Computed values

We ran r²SCAN on the Ca-Pd-Cu-Sn compound Ca₂Pd₃CuSn₄ in P-4m2 and found that its mean Bader charge (Ca) is 1.45 e, its mean Bader charge (Pd) is -0.98 e, its mean Bader charge (Cu) is -0.31 e and its mean Bader charge (Sn) is 0.09 e.
We ran r²SCAN on the Ta-Ru-Rh compound Ta₅Ru₆Rh in Immm and found that its mean Bader charge (Ta) is 1.35 e, its mean Bader charge (Ru) is -1.02 e and its mean Bader charge (Rh) is -0.62 e.